r²SCAN+rVV10 run on a shorted capacitor of polar (Pca21) HfO2 (001) between W(110) electrodes, 8 cation planes thick, bcc W strained to fit the film, abrupt single-domain model, polarization counted from cubic fluorite, with 1/2 O added for each outermost cation at its top interface, polarized toward the top interface, planes counted from the interface that the polarization points away from (remark: not checked against measurements) finished: DOS at the Fermi level in cation layer 1 = 0.11 per eV per cation, DOS at the Fermi level in cation layer 2 = 0.0057 per eV per cation, DOS at the Fermi level in cation layer 3 = 0.00029 per eV per cation, DOS at the Fermi level in cation layer 4 = 2e-05 per eV per cation, DOS at the Fermi level in cation layer 5 = 3.4e-05 per eV per cation, DOS at the Fermi level in cation layer 6 = 0.00040 per eV per cation
r²SCAN+rVV10 run on short-circuited capacitor of tetragonal P42/nmc HfO2(100) with Ta-terminated TaN(111) electrodes, 8 cation planes thick, clamped to the polar phase's lattice, pseudocubic indices, fourfold axis in the plane along the polar phase's long axis, rock-salt TaN strained to fit the film, abrupt single-domain model, planes counted from an interface, mean of both sides (remark: not checked against measurements; an electrode reconstructed) finished: DOS at the Fermi level in cation layer 1 = 0.265 per eV per cation, DOS at the Fermi level in cation layer 2 = 0.029 per eV per cation, DOS at the Fermi level in cation layer 3 = 0.0020 per eV per cation, DOS at the Fermi level in cation layer 4 = 0.000185 per eV per cation
r²SCAN+rVV10 run on ferroelectric o-phase (Pca21) Hf0.5Zr0.5O2 (001) layer between two grounded Ti-terminated TiN (111) contacts, 8 cation planes thick, ordered alloy, rock-salt TiN strained to fit the film, single domain, polarization counted from cubic fluorite, with Al in place of all the outermost cations and 1/2 O removed for each outermost cation at its top interface, polarized away from the top interface, planes counted from the interface that the polarization points away from (remark: not checked against measurements; the film became distorted at an interface) finished: DOS at the Fermi level in cation layer 1 = 0.014 per eV per cation, DOS at the Fermi level in cation layer 2 = 0.0060 per eV per cation, DOS at the Fermi level in cation layer 3 = 0.00075 per eV per cation, DOS at the Fermi level in cation layer 4 = 0.00010 per eV per cation, DOS at the Fermi level in cation layer 5 = 0.00055 per eV per cation, DOS at the Fermi level in cation layer 6 = 0.0087 per eV per cation
r²SCAN+rVV10 run on a shorted capacitor of tetragonal (P4mm) PbTiO3 (001) on SrO-ended SrRuO3(001) and under Pd(001), 17 cation planes thick, ending in TiO2, cubic perovskite SrRuO3 and fcc Pd strained to fit the film, abrupt single-domain model, polarized toward the top interface, planes counted from the interface that the polarization points away from (remark: not checked against measurements) finished: DOS at the Fermi level in cation layer 1 = 0.010 per eV per cation, DOS at the Fermi level in cation layer 2 = 0.0018 per eV per cation, DOS at the Fermi level in cation layer 3 = 0.00026 per eV per cation, DOS at the Fermi level in cation layer 4 = 6e-05 per eV per cation, DOS at the Fermi level in cation layer 5 = 1.3e-05 per eV per cation, DOS at the Fermi level in cation layer 6 = 2e-06 per eV per cation
r²SCAN+rVV10 run on a shorted capacitor of polar (Pca21) Hf0.5Zr0.5O2 (111) between Ir(111) electrodes, 6 cation planes thick, ordered alloy, fcc Ir strained to fit the film, abrupt single-domain model, polarization counted from cubic fluorite, polarized from bottom to top, with one O vacancy just above cation plane 1 from the bottom (by its place in the cubic fluorite), on a site that is threefold in the bulk, one per 45 Å², neutral cell, planes counted from the interface that the polarization points away from (remark: not checked against measurements) finished: DOS at the Fermi level in cation layer 1 = 0.067 per eV per cation, DOS at the Fermi level in cation layer 2 = 0.0033 per eV per cation, DOS at the Fermi level in cation layer 3 = 0.00018 per eV per cation, DOS at the Fermi level in cation layer 4 = 0.00019 per eV per cation, DOS at the Fermi level in cation layer 5 = 0.0035 per eV per cation, DOS at the Fermi level in cation layer 6 = 0.064 per eV per cation
r²SCAN+rVV10 run on (001)-oriented tetragonal P4mm PbTiO3 sandwiched between SrO-terminated SrRuO3(001) (bottom) and Ag(001) (top), with the electrodes shorted, 17 cation planes, TiO2-terminated, cubic perovskite SrRuO3 and fcc Ag electrodes strained to the film, abrupt single-domain model, P down, planes numbered from the top interface (remark: not checked against measurements; the top electrode is strained by up to 5.0%) finished: DOS at the Fermi level in cation layer 1 = 0.016 per eV per cation, DOS at the Fermi level in cation layer 2 = 0.0037 per eV per cation, DOS at the Fermi level in cation layer 3 = 0.0018 per eV per cation, DOS at the Fermi level in cation layer 4 = 0.00012 per eV per cation, DOS at the Fermi level in cation layer 5 = 5.9e-05 per eV per cation, DOS at the Fermi level in cation layer 6 = 6.3e-06 per eV per cation
r²SCAN+rVV10 run on polar Pca2_1 HfO2(111) slab between the (0001) faces of two ruthenium electrodes shorted together, 6 cation planes thick, hcp Ru strained to fit the film, abrupt single-domain model, polarization counted from cubic fluorite, with 1/2 O removed for each outermost cation at its top interface, polarized toward the top interface, planes counted from the interface that the polarization points away from (remark: not checked against measurements) finished: DOS at the Fermi level in cation layer 1 = 0.12 per eV per cation, DOS at the Fermi level in cation layer 2 = 0.0058 per eV per cation, DOS at the Fermi level in cation layer 3 = 0.00031 per eV per cation, DOS at the Fermi level in cation layer 4 = 0.00036 per eV per cation, DOS at the Fermi level in cation layer 5 = 0.0089 per eV per cation, DOS at the Fermi level in cation layer 6 = 0.18 per eV per cation
r²SCAN+rVV10 run on short-circuited MoN/wz-Zn0.67Mg0.33O/MoN heterostructure (N-terminated electrodes, all layers (0001)-oriented), 8 cation planes thick, ordered alloy with zigzag chains of the rarer cation, NiAs-type MoN strained to fit the film, abrupt single-domain model, planes numbered from the interface P points away from (remark: not checked against measurements; an electrode reconstructed) finished: DOS at the Fermi level in cation layer 1 = 0.24 per eV per cation, DOS at the Fermi level in cation layer 2 = 0.38 per eV per cation, DOS at the Fermi level in cation layer 3 = 0.094 per eV per cation, DOS at the Fermi level in cation layer 4 = 0.027 per eV per cation, DOS at the Fermi level in cation layer 5 = 0.0091 per eV per cation, DOS at the Fermi level in cation layer 6 = 0.0072 per eV per cation
r²SCAN+rVV10 run on ferroelectric o-phase (Pca21) HfO2 (001) layer between two grounded Ti-terminated TiN (111) contacts, 8 cation planes thick, rock-salt TiN strained to fit the film, abrupt single-domain model, polarization counted from cubic fluorite, with 1/2 O removed for each outermost cation at its top interface, polarized toward the top interface, planes counted from the interface that the polarization points away from (remark: not checked against measurements) finished: DOS at the Fermi level in cation layer 1 = 0.24 per eV per cation, DOS at the Fermi level in cation layer 2 = 0.013 per eV per cation, DOS at the Fermi level in cation layer 3 = 0.0018 per eV per cation, DOS at the Fermi level in cation layer 4 = 0.00050 per eV per cation, DOS at the Fermi level in cation layer 5 = 0.0031 per eV per cation, DOS at the Fermi level in cation layer 6 = 0.036 per eV per cation
r²SCAN+rVV10 run on w-Al0.67Sc0.33N(0001) capacitor (Mo(110) electrodes, shorted, V = 0), 8 cation planes thick, ordered alloy with zigzag chains of the rarer cation, bcc Mo strained to fit the film, single domain, with Mg in place of all the outermost cations at its top interface, polarized away from the top interface, planes counted from the interface that the polarization points away from (remark: not checked against measurements) finished: DOS at the Fermi level in cation layer 1 = 0.011 per eV per cation, DOS at the Fermi level in cation layer 2 = 0.0013 per eV per cation, DOS at the Fermi level in cation layer 3 = 0.00025 per eV per cation, DOS at the Fermi level in cation layer 4 = 6.2e-05 per eV per cation, DOS at the Fermi level in cation layer 5 = 0.00024 per eV per cation, DOS at the Fermi level in cation layer 6 = 0.0013 per eV per cation
r²SCAN+rVV10 run on short-circuited MoN/wz-Al0.86Sc0.14N/MoN heterostructure (N-terminated electrodes, all layers (0001)-oriented), 8 cation planes thick, ordered alloy with zigzag chains of the rarer cation, NiAs-type MoN strained to fit the film, abrupt single-domain model, planes numbered from the interface P points away from (remark: not checked against measurements; an electrode reconstructed) finished: DOS at the Fermi level in cation layer 1 = 0.0072 per eV per cation, DOS at the Fermi level in cation layer 2 = 0.011 per eV per cation, DOS at the Fermi level in cation layer 3 = 0.0014 per eV per cation, DOS at the Fermi level in cation layer 4 = 0.00020 per eV per cation, DOS at the Fermi level in cation layer 5 = 0.00016 per eV per cation, DOS at the Fermi level in cation layer 6 = 0.00029 per eV per cation
r²SCAN+rVV10 run on w-AlN(0001) capacitor (Nb(111) electrodes, shorted, V = 0), 8 cation planes thick, bcc Nb strained to fit the film, abrupt single-domain model, planes counted from the interface that the polarization points away from (remark: not checked against measurements; an electrode reconstructed) finished: DOS at the Fermi level in cation layer 1 = 0.0071 per eV per cation, DOS at the Fermi level in cation layer 2 = 0.00077 per eV per cation, DOS at the Fermi level in cation layer 3 = 8.1e-05 per eV per cation, DOS at the Fermi level in cation layer 4 = 1.6e-05 per eV per cation, DOS at the Fermi level in cation layer 5 = 6.3e-05 per eV per cation, DOS at the Fermi level in cation layer 6 = 0.00037 per eV per cation